PBEsol run on CrPSiO (Pmc21), spins up-down-up-down (remark: doubtful) finished: energy relative to the parallel start = -209.1 meV per Cr atom